Calculated properties

## Ba2AlSbO6 (Fm-3m, #225)
PET-OMAD-S (machine-learned potential) results
bulk elastic modulus: 155 GPa

## La6Zn4AlIn (I4/mmm, #139)
SevenNet-l3i5 (machine-learned potential) results
bulk elastic modulus: 48 GPa

## Sc2Cu3Zn (P-3m1, #164)
PET-OMat-S (machine-learned potential) results
bulk elastic modulus: 93 GPa

## BaAgSn3 (I4mm, #107)
PET-OMat-S (machine-learned potential) results
bulk elastic modulus: 43 GPa